Calculated properties

LaYSc2O6 [Pmn21]
functional: DFT (PBEsol)
electron effective mass: 1.75 m_e

ordered CsCd0.5Hg0.5Cl3 [Fm-3m]
functional: RPBE
electron effective mass: 0.20 m_e

ordered GeS0.5Se0.5 [Pmc2_1], 2D sheet, 3L
functional: rev-vdW-DF2
electron effective mass: 1.74 m_e

Hf2S6Sn [C2/m], 2D sheet, layer number N = 1
functional: rSCAN
electron effective mass: 0.47 m_e